Compound; Symmetry; System; Method; Remark; Result
Ga2 Hf2 Ir1 Pd2 Rh1; P-4m2; -; TPSS; -; density of states within about 0.2 eV of the Fermi energy 0.594 states/eV per atom
Mo1 Ni3; Pmmn; ε_biax = +0.8% in the (001) plane; MS0; -; density of states within about 0.2 eV of the Fermi energy 0.735 states/eV per atom
AlNi; C2/m; -; r²SCAN; -; density of states within about 0.2 eV of the Fermi energy 0.377 states/eV per atom
Mg1 Mn1 Si1; P4/nmm; -; DFT-LDA; -; "density of states within about 0.2 eV of the Fermi energy 0.496 states/eV per atom; spin polarisation near the Fermi level -18.76 %; largest single-site spin moment (m_max) 2.081 μB"
Mo2Cr2C3; C2/m; -; GGA-PBEsol; -; density of states within about 0.2 eV of the Fermi energy 0.655 states/eV per atom
C1 Co2 In1 Rh1; P4/mmm; constrained to the MgRhCo2C lattice; rSCAN; -; "density of states within about 0.2 eV of the Fermi energy 0.453 states/eV per atom; spin polarisation near the Fermi level -7.94 %; largest single-site spin moment (m_max) 1.225 μB"
Co4 Mo3 Sn2; P-3m1; -; GGA-PBEsol; -; "density of states within about 0.2 eV of the Fermi energy 1.094 states/eV per atom; spin polarisation near the Fermi level -28.63 %; largest single-site spin moment (m_max) 1.327 μB"
Ag2 Al5 Co2 Pt1; C2/m; -; v2-sregTM; -; density of states within about 0.2 eV of the Fermi energy 0.443 states/eV per atom
F3 Na1 Nb1; Imma; -; r²SCAN; doubtful: a missing or small moment may come from starting with too little spin, or none; density of states within about 0.2 eV of the Fermi energy 0.505 states/eV per atom
C1 Mo1 Si2 W1 Y2; Cm; +2% axial strain in the [001] direction; r²SCAN; -; "density of states within about 0.2 eV of the Fermi energy 0.242 states/eV per atom; E_strained − E_unstrained 3.596 meV per atom; uniaxial stress σ (positive in tension) 3.297 GPa"
S1 Sc3 Zn1; Cmcm; -; vdW-DF2; -; density of states within about 0.2 eV of the Fermi energy 0.649 states/eV per atom
Co1 H6 K2 Mg1; P-3m1; under 2.5 GPa; GGA-PBEsol; -; density of states within about 0.2 eV of the Fermi energy 0.280 states/eV per atom
Y2BiO2; I4/mmm; +3.6% uniaxial strain along [100]; PBEsol+SOC; -; density of states within about 0.2 eV of the Fermi energy 0.136 states/eV per atom
Al1 La1 O6 Pt1; P312; -; WC; -; density of states within about 0.2 eV of the Fermi energy 0.890 states/eV per atom
L12 VPd3; -; ε_biax = +1% in the (001) plane; PBEsol+SOC; -; "density of states within about 0.2 eV of the Fermi energy 1.216 states/eV per atom; largest single-site spin moment (m_max) 1.352 μB; largest magnitude of the atomic orbital moment μL 0.024 μB"
Co1 Mn1 Zn2; I4/mmm; under 3 GPa; GGA-PBEsol; -; "density of states within about 0.2 eV of the Fermi energy 0.556 states/eV per atom; average vF 4.212 10⁵ m/s; spin polarisation near the Fermi level -37.74 %; largest single-site spin moment (m_max) 3.167 μB; element-resolved orbital moment for the most magnetic element 0.015 μB"